{"formula": "rhombohedral RuNi", "sg": "R-3m, no. 166", "xc": "SCAN", "average DOS within approximately ±0.2 eV of the Fermi level [states/eV per atom]": 1.095, "average Fermi velocity [10⁵ m/s]": 4.276}
{"formula": "LiAuS2", "sg": "Pnnm", "xc": "MACE-MPA-0 (machine-learned potential)", "lowest optical-branch frequency at the BZ center (negative for an imaginary mode) [cm-1]": -50.99}
{"formula": "orthorhombic Ba2SrTi3O9", "sg": "Amm2, no. 38", "xc": "rSCAN", "remark": "doubtful", "m_h* (harmonic average over directions) [m_0]": 1.234}
{"formula": "trigonal SiGe2", "sg": "P-3m1, no. 164", "xc": "DFT (PBEsol)", "mean atomic volume [A^3/atom]": 22}
{"formula": "MnFePtNi", "sg": "Pmmm", "case": "-3% uniaxial strain along [001]", "xc": "MACE-MPA-0 (machine-learned potential)", "mean atomic volume [A^3/atom]": 13}
{"formula": "monoclinic GaAl5P3As3", "sg": "Cm, no. 8", "xc": "DFT (PBE)", "remark": "doubtful", "electron effective mass [m_0]": 0.34}
{"formula": "cubic BaSrHfZrO6", "sg": "F-43m, no. 216", "xc": "r2SCAN+rVV10", "calculated lowest direct bandgap [eV]": 3.934}
{"formula": "tetragonal Cr2Au", "sg": "I4/mmm, no. 139", "xc": "SevenNet-l3i5 (machine-learned potential)", "mean atomic volume [A^3/atom]": 14}
{"formula": "SrAl2SnO6", "sg": "I-42m", "case": "at 4 GPa", "xc": "r2SCAN meta-GGA", "calculated E_g [eV]": 1.5}
{"formula": "tetragonal K2AuInI6", "sg": "P4/mmm, no. 123", "xc": "r2SCAN+rVV10", "remark": "doubtful", "average DOS within approximately ±0.2 eV of the Fermi level [states/eV per atom]": 0.102}
{"formula": "CoPdSi2", "sg": "Pmn21", "xc": "DFT (PBE)", "average DOS within approximately ±0.2 eV of the Fermi level [states/eV per atom]": 0.338}
{"formula": "rhombohedral In4P2NSb", "sg": "R3m, no. 160", "case": "-0.5% biaxial strain in the (0001) plane", "xc": "r2SCAN meta-GGA", "mean atomic volume [A^3/atom]": 25}